First-principles data

According to HSE06 on r2SCAN geometries, the 4H polytype of SiC (P6₃mc) with antimony substituted for 2.78% of its carbon atoms (1.3×10²¹ dopants per cm³) (ordered array of neutral impurities on hexagonal (h) sites, 4 nearest-neighbor Si, pure host's r2SCAN lattice, local symmetry 3m, spin-orbit coupling neglected) (remark: not checked against measurements; another form is close in energy, and other methods may prefer it) has a ΔE_CBM (doped minus undoped, host cores aligned) of -0.216 eV, a spectral weight retained by the conduction band edge of 93 % and a projection of the CBM state onto Sb of 5.5 %.
According to HSE06 on r2SCAN geometries, GaN (hexagonal, P63mc) with 2.78% Cd occupancy on the Ga site (1.2×10²¹ cm⁻³) (neutral dopants in a periodic supercell, undoped r2SCAN lattice parameters, without SOC) (remark: not checked against measurements; its carriers are neither clearly free nor bound) has a ΔE_CBM (doped minus undoped, host cores aligned) of 0.019 eV, a spectral weight retained by the conduction band edge of 99 %, a projection of the CBM state onto Cd of 1.5 % and a minority-minus-majority spin splitting of the conduction band minimum (CBM) of 0.017 eV.
At the r²SCAN level, 4H-SiC (space group P6₃mc) with 0.781% of the C atoms replaced by Ge (3.8×10²⁰ cm⁻³) (uncharged dopants in a regular array, each on a quasi-cubic site next to 4 silicon atoms, r2SCAN lattice as before doping, 3m symmetry at the dopant, SOC ignored) (remark: not checked against measurements; another form is close in energy, and other methods may prefer it) shows a ΔE_CBM (doped minus undoped, host cores aligned) of -0.005 eV, a spectral weight retained by the conduction band edge of 94 % and a projection of the CBM state onto Ge of 0.8 %.
At the HSE06 on r2SCAN geometries level, InP (F-43m) with a substitutional carbon concentration of 1.2×10²¹ cm⁻³ (6.25% of the indium sublattice) (periodic array of neutral dopants, at the undoped r2SCAN+rVV10 lattice, site symmetry 3m, no spin-orbit coupling) (remark: not checked against measurements; another form is close in energy, and other methods may prefer it) shows a ΔE_CBM (doped minus undoped, host cores aligned) of -0.398 eV, a spectral weight retained by the conduction band edge of 61 %, a projection of the CBM state onto C of 3.6 % and a minority-minus-majority spin splitting of the conduction band minimum (CBM) of 0.058 eV.